{"compound": "InGaZnO₄ (amorphous, quench rate = 270 K/ps)", "system": "O atom (bonded to 2 In and 2 Ga at 1.92 to 2.18 Å), pristine, quenched model 4", "method": "r²SCAN with semicore states", "remark": "such values missed their lab check; a learned potential made the glass", "¹⁷O QCC (C_Q) [MHz]": 1.28}